Simulation summary

rhombohedral LiF2H (space group R-3m), S-for-F substitution (S_F), 1 of 16 replaced / r2SCAN / ΔE_sub: 6.75 eV
CV2 (space group P-3m1), Ge substituting for C, 1 in 9 / r²SCAN+rVV10 / ΔE_sub: 4.91 eV
β-PbO2 (space group P42/mnm), Se-for-O substitution (Se_O), 1 of 16 replaced / SCAN+rVV10 (remark: doubtful: it includes the strain energy of another functional's geometry) / ΔE_sub: 2.78 eV
Ca4Ag2InGa (space group R-3m), Si substituting for Ga, 1 in 4 / optPBE-vdW (remark: doubtful: it includes the strain energy of another functional's geometry) / ΔE_sub: -0.01 eV
rock salt InAs (space group Fm-3m), P-for-As substitution (P_As), 1 of 16 replaced / r²SCAN+D3(BJ)+SOC / ΔE_sub: 0.11 eV
monoclinic TaNb3Al12 (space group P2/m), Ge-for-Al substitution (Ge_Al) (site 1 of 6), 1 of 24 replaced / r²SCAN+D3(BJ) / ΔE_sub: 0.67 eV
tetragonal Mg9In4 (space group I4/m), Au-for-Mg substitution (Au_Mg) (site 3 of 3), 1 of 27 replaced / PBEsol / ΔE_sub: -0.65 eV
alpha-AgAlO2, Pt-for-Ag substitution (Pt_Ag), 1 of 7 replaced / PBEsol / ΔE_sub: 0.79 eV
A15 V3Pd (space group Pm-3n), Sn-for-vanadium substitution (Sn_V), 1 of 24 replaced / PBEsol / ΔE_sub: -0.03 eV
cubic Ca2Ta2O7 (space group Fd-3m), Na-for-Ca substitution (Na_Ca), 1 of 8 replaced / r²SCAN+D3(BJ)-ATM / ΔE_sub: 4.84 eV
monoclinic Y6AuAg5 (space group P2/m), Hg-for-Au substitution (Hg_Au), 1 of 4 replaced / r2SCAN / ΔE_sub: 0.67 eV
monoclinic ScInTe3 (space group Cc), As-for-Te substitution (As_Te) (next to 1 In and 2 Sc), 1 of 18 replaced / HSE06 (remark: doubtful: it includes the strain energy of another functional's geometry) / ΔE_sub: 1.73 eV